Computed values

[HSE06] ordered Sn0.25Ge0.75Te (space group Amm2, #38) (remark: doubtful: it includes the strain energy of another functional's geometry): energy of mixing ΔE_mix (reference states: GeTe and SnTe, both in space group I4/mmm) = 9.497 meV/atom
[HSE06] RbKNaSb (space group P-3m1), As substituting for Sb, 1 in 8: calculated maximum gap around the Fermi energy = 0.836 eV, calculated E_LUMO − E_HOMO = 0.836 eV
[r2SCAN+rVV10+SOC] YTl2BiS4 (space group P2/m, #10), substitutional Zr on the Bi site, 1 out of 4: calculated maximum gap around the Fermi energy = 0.682 eV, calculated E_LUMO − E_HOMO = 0.000 eV
[HSE06] CmAs, thin film exposing the (001) face, thickness ≈ 12 Å, Sn substituted for the outermost Cm: magnetic moment per atom = 1.7 μ_B/atom
[r2SCAN] Au5Ag6Ga (space group Immm), (001) surface, 11.9 Å film: workfunction = 4.6 eV
[PBEsol] Mg2Y3Au3In (space group Cm, #8), substitutional Pd on the Au site (next to 2 In, 4 Mg and 3 Y), 1 out of 9: density of electronic states g(E) within roughly 0.4 eV on either side of the Fermi level = 0.687 states/eV per atom
[PBEsol] Hf5Co2Sb (space group Fmmm, #69) (remark: doubtful: it relaxed to a cell whose proportions differ from the given one's by over 8%): density of electronic states g(E) within roughly 0.4 eV on either side of the Fermi level = 1.064 states/eV per atom
[HSE06] Sn4GeSi9 (space group Cm), neutral Si vacancy (site 8 of 9), 42-atom cell (remark: doubtful: a label or description may not fit the structure that was computed): density of electronic states g(E) within roughly 0.4 eV on either side of the Fermi level = 0.130 states/eV per atom
[LDA] chalcopyrite CuInS2 (space group I-42d), Ta substituting for Cu, 1 in 8 (remark: doubtful: the moment doesn't fit the electron count, so bands are partly filled on this k-mesh): net spin magnetization integrated over the cell = 0.864 μB, largest single-site spin moment (m_max) = 0.463 μB
[r2SCAN] ordered AlP0.25As0.25Sb0.5 (space group P3m1, #156): electron effective mass = 0.23 m_e
[SCAN] Au8Sn (space group I4/mmm, #139) (remark: doubtful: it includes the strain energy of another functional's geometry): ΔEf = 0.0 eV per atom
[LDA] TeSe2 (space group C2/m, #12), atomically thin sheet, 2-layer stack: calculated minimum direct band gap = 1.352 eV
[PBEsol] ordered Sr0.5Ca0.5O2 (space group C2/m, #12), (010) facet, thickness t = 9.5 Å: EA = 1.6 eV
[PBEsol] Heusler NbCo2Al (space group Fm-3m, #225), substitutional Mo on the Nb site, 1 out of 8: density of electronic states g(E) within roughly 0.4 eV on either side of the Fermi level = 0.568 states/eV per atom, degree of spin polarisation around EF = 1.69 %, net spin magnetization integrated over the cell = 16.76 μB, largest single-site spin moment (m_max) = 1.071 μB
[HSE06] MnFe7 (space group I4/mmm, #139), (100) facet, thickness t = 9.9 Å (remark: doubtful): workfunction = 4.8 eV
[LDA] MoCo3Al2 (space group P4/mmm), (101) surface, 10.5 Å film: workfunction = 4.4 eV